According to r2SCAN meta-GGA, GaN (space group P63mc) (wurtzite structure, in compression along [10-10], other stresses relaxed) (remark: not checked against measurements) has an ideal compressive strength (first peak of the true stress) of 37.5 GPa, an engineering compressive strain at the peak stress of 16 % and a ratio of the ideal strength to the Young's modulus of 0.124.

At the HSE06 + Boltzmann transport with a constant relaxation time level, Au2InZr2 (space group P4/mbm) (r2SCAN structure) (remark: the same calculation in r2SCAN missed its lab check on Hall coefficients for a constant mean free path; a component's sign depends on the scattering that is assumed; so anisotropic that a polycrystal's value can lie far from the mean) shows an ordinary weak-field Hall coefficient at 295 K (negative if electron-like) (field along a) of -1.16 ×10⁻¹⁰ m³/C, an ordinary weak-field Hall coefficient at 295 K (negative if electron-like) (field along c) of -10.7 ×10⁻¹⁰ m³/C and an ordinary weak-field Hall coefficient at 295 K (negative if electron-like) (averaged over directions) of -4.34 ×10⁻¹⁰ m³/C.

At the r2SCAN meta-GGA level, a PKA on the C sublattice of carbon (C) (space group Fd-3m) (bonded to 4 C, 184-atom cell at 0 K, kicked about 3° off [100], 52° from pointing at a bonded neighbour, on a line that passes 0.2 Å from the C atom 3.5 Å ahead, one trajectory after a recoil of 32.6 eV) (remark: not checked against measurements) shows a potential energy over the perfect crystal's (at the trajectory's highest frame) of 29.76 eV.

At the optB88-vdW//rev-vdW-DF2 level, the CH2CH/Cu(111) adsorption system (remark: the same calculation in rev-vdW-DF2 missed its lab check) shows a formation energy (against CH4(g) and H2(g)) of 2.80 eV.